First-principles data

GFN1-xTB (tight binding) run on W3S4Se2, ultrathin sheet, uniaxial Δa/a0 = +3% at fixed transverse dimensions, with a the shortest lattice vector finished: energy relative to the unstrained cell = 8.901 meV/atom, uniaxial stress, positive in tension = 3.021 N/m
PET-OMAD-S (machine-learned potential) run on Pb2SSe in #166, under biaxial strain of +2.4% in the (10-10) plane finished: energy relative to the unstrained cell = 6.080 meV/atom, mean in-plane stress, positive in tension = 1.471 GPa
SevenNet-0 (machine-learned potential) run on strontium hafnium titanium oxide Sr2HfTiO6 in #38, +2% biaxial strain in (001), no Poisson relaxation finished: energy relative to the unstrained cell = 11.24 meV/atom, mean in-plane stress, positive in tension = 6.407 GPa
rev-vdW-DF2 run on niobium molybdenum sulfide Nb3MoS8 in #25, uniaxial strain ε = +2% along [001] finished: energy relative to the unstrained cell = 3.654 meV/atom, uniaxial stress, positive in tension = 3.309 GPa
DFT-r2SCAN run on cubic gallium(III) arsenide, under biaxial strain of +3% in the (001) plane finished: energy relative to the unstrained cell = 14.69 meV/atom, mean in-plane stress, positive in tension = 3.309 GPa
PET-MAD-S 1.6 (machine-learned potential) run on titanium molybdenum silicide TiMoSi4 in #38, under biaxial strain of +2% in the (001) plane finished: energy relative to the unstrained cell = 10.56 meV/atom, mean in-plane stress, positive in tension = 6.185 GPa
PET-OMat-S (machine-learned potential) run on tetragonal PbVO3, under biaxial strain of -0.8% in the (110) plane finished: energy relative to the unstrained cell = 0.739 meV/atom, mean in-plane stress, positive in tension = -1.056 GPa
DFT (LDA) run on LaYO3 (lanthanum yttrium oxide) in #8, under biaxial strain of +1% in the (001) plane finished: energy relative to the unstrained cell = 2.137 meV/atom, mean in-plane stress, positive in tension = 2.503 GPa
PET-OMat-S (machine-learned potential) run on WSiC2 in #156, +1% biaxial strain in (0001), no Poisson relaxation finished: energy relative to the unstrained cell = 3.358 meV/atom, mean in-plane stress, positive in tension = 4.519 GPa
rigid-ion Morse (force field) run on strontium zirconium titanium oxide Sr3ZrTi2O9 in #65, under biaxial strain of -0.75% in the (001) plane finished: energy relative to the unstrained cell = 1.584 meV/atom, mean in-plane stress, positive in tension = -2.676 GPa
MACE-MPA-0 (machine-learned potential) run on chromium bismuth molybdenum antimonide CrBiMoSb3 in #6, uniaxial strain ε = -2.4% along [100] finished: energy relative to the unstrained cell = 3.227 meV/atom, uniaxial stress, positive in tension = -1.720 GPa
PET-OMat-S (machine-learned potential) run on gold lead sulfide Au2PbS3 in #9, uniaxial strain ε = +0.5% along [010] (remark: doubtful) finished: energy relative to the unstrained cell = 0.024 meV/atom, uniaxial stress, positive in tension = 0.044 GPa
DFT-PBEsol run on ZrGe2SiO8 in #65, under biaxial strain of +1.6% in the (001) plane finished: energy relative to the unstrained cell = 5.119 meV/atom, mean in-plane stress, positive in tension = 5.446 GPa
DFT-PBE run on lithium silver niobium oxide LiAgNb2O6 in #146, under biaxial strain of +2.4% in the (0001) plane finished: energy relative to the unstrained cell = 11.52 meV/atom, mean in-plane stress, positive in tension = 6.164 GPa
DFT-PBEsol run on zirconium tin sulfide ZrSnS4, ultrathin sheet, +1.6% in-plane uniaxial strain perpendicular to the shortest lattice vector finished: energy relative to the unstrained cell = 1.425 meV/atom, uniaxial stress, positive in tension = 0.874 N/m
SevenNet-0 (machine-learned potential) run on Pd3Ni3GeSi2 in #174, under biaxial strain of -3% in the (0001) plane finished: energy relative to the unstrained cell = 13.26 meV/atom, mean in-plane stress, positive in tension = -5.891 GPa